DFT results

With transition-state theory on rev-vdW-DF2//r2SCAN+rVV10, we obtain for the reaction O-H* + Mo(cht)(CO)3 → O-Mo(CO)3(cht·H)* (Mo(cht)(CO)3 = tricarbonyl(cycloheptatriene)molybdenum) at a full inhibitor layer of acetic acid (bound by AcOH + OH* → C2H3O2* + H2O; 3.4 per nm²), less one molecule per cell, on amorphous SiO2 with 4.1 OH/nm² (1.45 nm² slab cell, gas phase at 10 Pa) (remark: not checked against measurements; one patch of a glass that a learned potential made; the product can fall back, so it assumes a further step that takes 1 s; the slab has a lower form; with estimated vibrations) a log₁₀ of the net reaction rate per surface site (s⁻¹) at 150 °C, side reactions ignored of -11.9, a log₁₀ of the net reaction rate per surface site (s⁻¹) at 250 °C, side reactions ignored of -12.4 and a log₁₀ of the net reaction rate per surface site (s⁻¹) at 350 °C, side reactions ignored of -12.6. With transition-state theory on r2SCAN+rVV10, we obtain for the reaction Mo(cht)(CO)3 → C10H7MoO3* + H* (by C-H scission; Mo(cht)(CO)3 = tricarbonyl(cycloheptatriene)molybdenum) at a full inhibitor layer of acetic acid (bound by AcOH → C2H3O2* + ½ H2; 7.4 per nm²) on bare W(110) slab (1.48 nm² slab cell, gas phase at 10 Pa) (remark: not checked against measurements; from a constrained structure, not a true saddle; the final products' energy is unknown; the inhibitors move aside, over an unknown barrier; with estimated vibrations) a log₁₀ of the net reaction rate per surface site (s⁻¹) at 150 °C, side reactions ignored of -79.8, a log₁₀ of the net reaction rate per surface site (s⁻¹) at 250 °C, side reactions ignored of -65.5 and a log₁₀ of the net reaction rate per surface site (s⁻¹) at 350 °C, side reactions ignored of -55.7. With transition-state theory on rev-vdW-DF2//r2SCAN+rVV10, we obtain for the reaction HfCp(NMe2)3 → C11H22HfN3* + H* (by C-H scission; HfCp(NMe2)3 = (cyclopentadienyl)tris(dimethylamido)hafnium) at a full inhibitor layer of hexanethiol (bound by HexSH → C6H13S* + ½ H2; 5.7 per nm²), less one molecule per cell, on bare Ru(0001) slab (1.57 nm² slab cell, gas phase at 10 Pa) (remark: not checked against measurements; from a constrained structure, not a true saddle; the final products' energy is unknown; with estimated vibrations) a log₁₀ of the net reaction rate per surface site (s⁻¹) at 150 °C, side reactions ignored of -60.9, a log₁₀ of the net reaction rate per surface site (s⁻¹) at 250 °C, side reactions ignored of -50.6 and a log₁₀ of the net reaction rate per surface site (s⁻¹) at 350 °C, side reactions ignored of -43.6. Calculations on the reaction [C2H5S]* + Mo(CO)6 → [C2H5S]Mo(CO)5* + CO at a full inhibitor layer of ethanethiol (bound by EtSH + OH* → C2H5S* + H2O; 4.5 per nm²) on amorphous Al2O3 with 7.2 OH/nm² (1.11 nm² slab cell, gas phase at 10 Pa) with transition-state theory on optB88-vdW//r2SCAN+rVV10 (remark: not checked against measurements; one patch of a glass that a learned potential made; the slab has a lower form; with estimated vibrations) yield a log₁₀ of the net reaction rate per surface site (s⁻¹) at 150 °C, side reactions ignored of -7.4, a log₁₀ of the net reaction rate per surface site (s⁻¹) at 250 °C, side reactions ignored of -5.9 and a log₁₀ of the net reaction rate per surface site (s⁻¹) at 350 °C, side reactions ignored of -4.9.